Computed values

LDA run on ScAsO4 (#13) finished: computed Eg (direct) = 3.125 eV
PBE0+SOC run on SrBi2O4 (#12), (100)-plane biaxial strain: +0.75% finished: computed Eg (direct) = 4.346 eV
ωB97X run on ordered K0.5Rb1.5PtH2 (#115), uniaxially strained by -0.8% along [100] finished: computed Eg (direct) = 6.853 eV
DD-r²SCANH run on KAgO2 (#15), (001) in-plane biaxial strain of +1.5%, no out-of-plane cell relaxation finished: computed Eg (direct) = 4.333 eV